Simulation summary

crystal	symmetry	case	method	remark	result
NaKFrP	No. 164	-	r2SCAN+D3(BJ)+SOC	doubtful: it relaxed to a cell whose proportions differ from the given one's by over 8%	atomic volume 35.9 Å^3/atom
PdRh3Ni4As2P2	Pmm2	-	r2SCAN	-	density of states within about 0.4 eV of the Fermi energy 0.368 states/eV per atom; relative energy E_rel (reference: I4mm ordering) 1.587 meV atom⁻¹
CuMgRbTe2	No. 119	-	PET-MAD-S 1.6 (machine-learned potential)	-	elastic modulus C44 11.00 GPa; Poisson's ratio (Voigt–Reuss–Hill average) 0.277; polycrystalline P-wave velocity 2.970 km/s; speed of sound (shear waves, polycrystal) 1.649 km/s; θD^el 176.3 K
Pb5Mg2S5Se2	No. 8	-	PET-OMat-S (machine-learned potential)	-	K0 46 GPa
Nb4Ge3	No. 139	-	PET-OMat-S (machine-learned potential)	without LO-TO splitting	maximum zone-center phonon frequency (no LO-TO splitting) 241 cm⁻¹
C3Si3N8	No. 174	-	r2SCAN0	-	calculated electronic band gap 4.81 eV
B2 RuTi	No. 221	-	LDA	-	density of states within about 0.2 eV of the Fermi energy 0.262 states/eV per atom; average Fermi velocity 7.485 10⁵ m/s
Cu2B2S3Se	No. 7	under uniaxial strain of +3% in the [100] direction	AM05+U	-	atomic volume 14.7 Å^3/atom
Zn3CdSe2Te2	No. 160	-	PBEsol	-	atomic volume 21.5 Å^3/atom
InB4NP4	No. 160	lattice fixed to that of GaB4NP4	PBEsol	-	calculated electronic band gap 0.00 eV
Cu3AsTe4	Pmn21	+1.5% biaxial strain in the (001) plane	r2SCAN	-	d_max from Te to its first coordination shell 2.717 angstrom; strain perpendicular to the (001) plane -0.937 %
Ge2ZnO3	No. 11	-	HLE16	-	direction-averaged optical dielectric constant 4.574; polarization-averaged long-wavelength refractive index 2.139
Al2Co4NiCr	No. 166	-	PET-OMat-S (machine-learned potential)	-	ΔEf -0.22 eV atom⁻¹
FeZn3S4	No. 121	-	PBEsol	-	atomic volume 19.0 Å^3/atom
AlPd3PtCo3	No. 15	-	PBEsol	-	ΔEf -0.15 eV atom⁻¹
LaLuSbBi	No. 160	-	WC	doubtful: it includes the strain energy of another functional's geometry	ΔEf -1.01 eV atom⁻¹